{"compound": "TaWSe4 (tantalum tungsten selenide)", "space_group": "P-6m2", "system": "Nb replacing Ta, 1 in 4", "method": "PBE+D3(BJ)", "ΔE_sub [eV]": -0.2}
{"compound": "NbMo3N4 (niobium molybdenum nitride)", "space_group": "P-6m2", "system": "W replacing Nb, 1 in 4", "method": "RPBE", "remark": "doubtful: it includes the strain energy of another functional's geometry", "ΔE_sub [eV]": 1.4}
{"compound": "SnZnSe2 (tin zinc selenide)", "space_group": "R3m", "system": "Br replacing Se (next to 3 Sn), 1 in 14", "method": "PBE+D3(BJ)", "ΔE_sub [eV]": 0.6}
{"compound": "AlOCl", "space_group": "Pmmn", "system": "P replacing O, 1 in 8", "method": "rev-vdW-DF2", "ΔE_sub [eV]": 9.0}
{"compound": "Ca4BiAs (calcium bismuth arsenide)", "space_group": "I4mm", "system": "P replacing As, 1 in 5", "method": "PBEsol", "ΔE_sub [eV]": 0.2}
{"compound": "TiMoS4 (titanium molybdenum sulfide)", "space_group": "P-6m2", "system": "Fe replacing Mo, 1 in 4", "method": "rev-vdW-DF2", "ΔE_sub [eV]": 2.7}
{"compound": "Ge-IV", "system": "substitutional As atom, 1 in 32", "method": "optB86b-vdW", "remark": "doubtful: it includes the strain energy of another functional's geometry", "ΔE_sub [eV]": 0.2}
{"compound": "Hf3CN2", "space_group": "C2/m", "system": "B substituting for C, 1 in 5", "method": "r²SCAN", "ΔE_sub [eV]": 0.8}
{"compound": "ordered Cd0.25Hg0.75Te", "space_group": "Pmm2", "system": "Al replacing Hg (site 1 of 4), 1 in 12", "method": "r²SCAN", "remark": "doubtful", "ΔE_sub [eV]": -0.3}
{"compound": "NbMoCN", "space_group": "P3m1", "system": "W substituting for Nb, 1 in 9", "method": "PBEsol", "remark": "doubtful: it includes the strain energy of another functional's geometry", "ΔE_sub [eV]": 0.6}
{"compound": "hexagonal ReB2", "system": "Se replacing B, 1 in 16", "method": "SevenNet-0 (machine-learned potential)", "ΔE_sub [eV]": 3.8}
{"compound": "Mg2SSe", "space_group": "R3m", "system": "Cd substituting for Mg (next to 3 S and 1 Se), 1 in 14", "method": "LAK", "remark": "doubtful: it includes the strain energy of another functional's geometry", "ΔE_sub [eV]": 1.4}
{"compound": "AlAs", "space_group": "I-4m2", "system": "Ge substituting for As, under -1% of biaxial strain in the (001) plane, 1 in 27", "method": "PET-OMat-S (machine-learned potential)", "ΔE_sub [eV]": 1.6}
{"compound": "NiFe", "space_group": "R-3m", "system": "Pd substituting for Ni, 1 in 16", "method": "r²SCAN", "remark": "doubtful: it includes the strain energy of another functional's geometry", "ΔE_sub [eV]": 0.0}
{"compound": "LiCd5O3F5", "space_group": "R3m", "system": "In replacing Cd (next to 1 F and 3 O), 1 in 10", "method": "PBEsol", "ΔE_sub [eV]": -1.0}
{"compound": "ordered Si0.5Ge0.5", "space_group": "P1", "system": "In replacing Si (site 6 of 6), 1 in 24", "method": "PBEsol", "remark": "doubtful: it includes the strain energy of another functional's geometry", "ΔE_sub [eV]": 0.8}
{"compound": "Ti2ZrCN2", "space_group": "I4mm", "system": "B replacing N (next to 2 Ti and 4 Zr), 1 in 10", "method": "r²SCAN", "ΔE_sub [eV]": 3.5}
{"compound": "kotulskite (PdTe)", "space_group": "P6_3/mmc", "system": "In replacing Pd, 1 in 16", "method": "WC", "remark": "doubtful: it includes the strain energy of another functional's geometry", "ΔE_sub [eV]": 0.7}
{"compound": "Ag3In", "space_group": "Cmmm", "system": "Zn substituting for Ag (site 2 of 2), under +0.5% of biaxial strain in the (110) plane, 1 in 24", "method": "PBEsol", "ΔE_sub [eV]": 0.2}
{"compound": "PdTeSe", "space_group": "P3m1", "system": "S replacing Se, 1 in 9", "method": "PET-MAD-S 1.6 (machine-learned potential)", "ΔE_sub [eV]": 0.1}
{"compound": "CuPt-ordered Ga0.5Al0.5As", "system": "Mg replacing Al, 1 in 7", "method": "PET-OMAD-S (machine-learned potential)", "ΔE_sub [eV]": 0.5}
{"compound": "CdZn2S3", "space_group": "I-4m2", "system": "Cl substituting for S (next to 2 Cd and 2 Zn), 1 in 15", "method": "r²SCAN", "ΔE_sub [eV]": 1.4}
{"compound": "HfSn3O8 (hafnium tin oxide)", "space_group": "P2/m", "system": "In replacing Sn (site 2 of 2), 1 in 6", "method": "LDA", "remark": "doubtful: it includes the strain energy of another functional's geometry", "ΔE_sub [eV]": 2.0}
{"compound": "NbWSe4 (niobium tungsten selenide)", "space_group": "P-6m2", "system": "Sb replacing Se (next to 3 Nb), 1 in 16", "method": "PBE+D3(BJ)", "ΔE_sub [eV]": 1.7}
{"compound": "Ga3P2Sb", "space_group": "P3m1", "system": "As replacing P (site 4 of 4), 1 in 12", "method": "PET-MAD-S 1.6 (machine-learned potential)", "ΔE_sub [eV]": 0.1}
{"compound": "MgTa2O6 (magnesium tantalum oxide)", "space_group": "P4_2/mnm", "system": "Hf replacing Ta, 1 in 8", "method": "r²SCAN", "remark": "doubtful: it includes the strain energy of another functional's geometry", "ΔE_sub [eV]": 0.6}
{"compound": "AlB4N4P", "space_group": "R3m", "system": "Zn replacing B (site 4 of 4), 1 in 16", "method": "LDA", "remark": "doubtful: it includes the strain energy of another functional's geometry", "ΔE_sub [eV]": 3.5}
{"compound": "ordered Bi2S1.5Te1.5", "system": "As replacing S (3-fold site) in a sheet, 1 in 6", "method": "SevenNet-0 (machine-learned potential)", "ΔE_sub [eV]": 0.8}
{"compound": "Au-Cu-Sn compound AuCu3Sn4", "space_group": "C2/m", "system": "Cd replacing Au, 1 in 4", "method": "LDA", "remark": "doubtful: it includes the strain energy of another functional's geometry", "ΔE_sub [eV]": 0.9}
{"compound": "ordered Ge0.4Si0.6", "space_group": "C2/m", "system": "Sb replacing Ge (next to 3 Ge and 1 Si), 1 in 12", "method": "rev-vdW-DF2", "remark": "doubtful: it includes the strain energy of another functional's geometry", "ΔE_sub [eV]": 1.2}
{"compound": "Ga5AlP3As3", "space_group": "Pm", "system": "Si substituting for As (site 2 of 3), 1 in 6", "method": "LDA", "remark": "doubtful: it includes the strain energy of another functional's geometry", "ΔE_sub [eV]": 1.6}
{"compound": "ordered Hf0.5Zr0.5S2", "space_group": "P2/m", "system": "Bi replacing Hf, 1 in 4", "method": "LDA", "remark": "doubtful: it includes the strain energy of another functional's geometry", "ΔE_sub [eV]": 5.0}